Calculated properties

Calculations on PbSnS₃ (Pm3̄m) (P = 12 GPa) with LDA yield a Hill-averaged Poisson ratio of 0.329, a longitudinal sound velocity vl (polycrystalline) of 5.275 km s⁻¹, a polycrystalline transverse sound velocity of 2.663 km s⁻¹ and a Debye temperature derived from elastic moduli of 322.4 K.

With PBEsol, we obtain for Cd₂Pd₆B (Fm3̄m) a Hill-averaged Poisson ratio of 0.360, a longitudinal sound velocity vl (polycrystalline) of 4.690 km s⁻¹, a polycrystalline transverse sound velocity of 2.193 km s⁻¹ and a Debye temperature derived from elastic moduli of 300.1 K.

Calculations on LaPd₅ (F4̄3m) with HSE06 yield a Hill-averaged Poisson ratio of 0.384, a longitudinal sound velocity vl (polycrystalline) of 4.044 km s⁻¹, a polycrystalline transverse sound velocity of 1.756 km s⁻¹ and a Debye temperature derived from elastic moduli of 225.0 K.

With PBEsol, we obtain for Zr₄N (Pm3̄m) a Hill-averaged Poisson ratio of 0.275, a longitudinal sound velocity vl (polycrystalline) of 5.987 km s⁻¹, a polycrystalline transverse sound velocity of 3.337 km s⁻¹ and a Debye temperature derived from elastic moduli of 419.3 K.

With PBEsol, we obtain for Cs₂ScRuO₆ (Fm3̄m) a Hill-averaged Poisson ratio of 0.292, a longitudinal sound velocity vl (polycrystalline) of 5.948 km s⁻¹, a polycrystalline transverse sound velocity of 3.226 km s⁻¹ and a Debye temperature derived from elastic moduli of 449.0 K.

With r2SCAN, we obtain for BaSrHgPb (F4̄3m) a Hill-averaged Poisson ratio of 0.225, a longitudinal sound velocity vl (polycrystalline) of 2.765 km s⁻¹, a polycrystalline transverse sound velocity of 1.647 km s⁻¹ and a Debye temperature derived from elastic moduli of 164.8 K.

Calculations on MgY (Pm-3m) (on the lattice of MgLa) with HSE12+SOC (remark: doubtful) yield a Hill-averaged Poisson ratio of 0.166.

Calculations on Mg2GeS4 (Fd-3m) with r2SCAN yield a Hill-averaged Poisson ratio of 0.273, a longitudinal sound velocity vl (polycrystalline) of 6.640 km s⁻¹, a polycrystalline transverse sound velocity of 3.709 km s⁻¹ and a Debye temperature derived from elastic moduli of 456.9 K.

With PBEsol, we obtain for Mo₃Hg (Pm3̄n) a Hill-averaged Poisson ratio of 0.377, a longitudinal sound velocity vl (polycrystalline) of 5.135 km s⁻¹, a polycrystalline transverse sound velocity of 2.284 km s⁻¹ and a Debye temperature derived from elastic moduli of 303.7 K.

Calculations on ScMn2 (Fd-3m) with PBEsol yield a Hill-averaged Poisson ratio of 0.382, a longitudinal sound velocity vl (polycrystalline) of 6.238 km s⁻¹, a polycrystalline transverse sound velocity of 2.728 km s⁻¹ and a Debye temperature derived from elastic moduli of 386.4 K.

Calculations on Ti₃IrN (Pm3̄m) with r2SCAN yield a Hill-averaged Poisson ratio of 0.308, a longitudinal sound velocity vl (polycrystalline) of 6.453 km s⁻¹, a polycrystalline transverse sound velocity of 3.397 km s⁻¹ and a Debye temperature derived from elastic moduli of 474.9 K.

Calculations on Ba2WInO6 (Fm-3m) (on the lattice of Ba2WAlO6) with optPBE-vdW yield a Hill-averaged Poisson ratio of 0.324, a longitudinal sound velocity vl (polycrystalline) of 6.738 km s⁻¹, a polycrystalline transverse sound velocity of 3.437 km s⁻¹ and a Debye temperature derived from elastic moduli of 490.1 K.

With PBEsol, we obtain for Ag₇Cu (Fm3̄m) a Hill-averaged Poisson ratio of 0.348, a longitudinal sound velocity vl (polycrystalline) of 4.094 km s⁻¹, a polycrystalline transverse sound velocity of 1.979 km s⁻¹ and a Debye temperature derived from elastic moduli of 262.6 K.

With optPBE-vdW, we obtain for rock-salt BaO (Fm-3m) a Hill-averaged Poisson ratio of 0.280, a longitudinal sound velocity vl (polycrystalline) of 4.521 km s⁻¹, a polycrystalline transverse sound velocity of 2.499 km s⁻¹ and a Debye temperature derived from elastic moduli of 297.4 K. Measurements on BaO (Fm-3m) find a Poisson's ratio of 0.297 (rock salt, 298 K, adiabatic, Hill average of single-crystal constants, ultrasonic pulse), a longitudinal speed of sound of 4.523 km/s (rock salt, 298 K, adiabatic, Hill average of single-crystal constants, ultrasonic pulse), a transverse speed of sound of 2.436 km/s (rock salt, single crystal, 298 K, Hill average from single-crystal constants, ultrasonic pulse) and a Debye temperature of 370 K (rock salt, calorimetric, from very high temperature heat capacity).

Calculations on ScWF₆ (Fm3̄m) with optB88-vdW yield a Hill-averaged Poisson ratio of 0.374.

With PBEsol, we obtain for Cr₅Fe₃ (Cmmm) a Hill-averaged Poisson ratio of 0.298, a longitudinal sound velocity vl (polycrystalline) of 7.145 km s⁻¹, a polycrystalline transverse sound velocity of 3.835 km s⁻¹ and a Debye temperature derived from elastic moduli of 574.2 K.

Calculations on Ti6Ga2Se (Fm-3m) with PBEsol yield a Hill-averaged Poisson ratio of 0.346, a longitudinal sound velocity vl (polycrystalline) of 5.529 km s⁻¹, a polycrystalline transverse sound velocity of 2.679 km s⁻¹ and a Debye temperature derived from elastic moduli of 346.7 K.

With PBEsol, we obtain for rocksalt AgCl a Hill-averaged Poisson ratio of 0.435, a longitudinal sound velocity vl (polycrystalline) of 3.384 km s⁻¹, a polycrystalline transverse sound velocity of 1.149 km s⁻¹ and a Debye temperature derived from elastic moduli of 142.9 K. When it is measured, the Poisson's ratio is 0.41 (cerargyrite), the longitudinal speed of sound is 3.114 km/s (rock salt, 295 K, Hill average of single-crystal elastic constants, ultrasonic pulse), the transverse speed of sound is 1.206 km/s (rock salt, 300 K, Hill average of single-crystal constants, ultrasonic pulse) and the Debye temperature is 180 K (calorimetric, Debye fit near T = 0.3 theta).

With vdW-DF-cx, we obtain for SiF4 (I-43m) a Hill-averaged Poisson ratio of 0.290.

Calculations on Be₂Ge (Fm3̄m) with r2SCAN yield a Hill-averaged Poisson ratio of 0.227, a longitudinal sound velocity vl (polycrystalline) of 6.851 km s⁻¹, a polycrystalline transverse sound velocity of 4.073 km s⁻¹ and a Debye temperature derived from elastic moduli of 573.4 K.

Calculations on CoMn₇ (Fm3̄m) with PBEsol (remark: not the ground state; doubtful) yield a Hill-averaged Poisson ratio of 0.291, a longitudinal sound velocity vl (polycrystalline) of 7.547 km s⁻¹, a polycrystalline transverse sound velocity of 4.094 km s⁻¹ and a Debye temperature derived from elastic moduli of 625.7 K.

With PBEsol+D3, we obtain for ordered Ba₀.₂₅Ca₀.₇₅O (Pm3̄m) (constrained to the SrCa₃O₄ lattice) a Hill-averaged Poisson ratio of 0.289, a longitudinal sound velocity vl (polycrystalline) of 7.260 km s⁻¹, a polycrystalline transverse sound velocity of 3.954 km s⁻¹ and a Debye temperature derived from elastic moduli of 541.1 K.

Calculations on SiH₄ (I4̄3m) with LDA yield a Hill-averaged Poisson ratio of 0.309.

Calculations on TlYbBr3 (Pm-3m) (on the lattice of CsYbBr3) with r2SCAN yield a Hill-averaged Poisson ratio of 0.279, a longitudinal sound velocity vl (polycrystalline) of 2.578 km s⁻¹, a polycrystalline transverse sound velocity of 1.426 km s⁻¹ and a Debye temperature derived from elastic moduli of 143.3 K.